Simulation summary

Compound  Space group  Theory  Remark  Result
KZnP  P6₃/mmc, No. 194  DFT-HSE06  -  calculated band gap 1.69 eV
ZrTiAl  P6₃/mmc, No. 194  DFT-r2SCAN  -  magnetic moment 0.00 μB per atom
Fe3W7N12  C2/m  DFT-r2SCAN  the magnetic order is undecided  magnetic moment 0.54 μB per atom
Na₉W₂N₇  R3, No. 146  DFT-r2SCAN  -  density 3.64 g/cm³; energy above competing phases 128 meV/atom; cohesive energy 3.66 eV/atom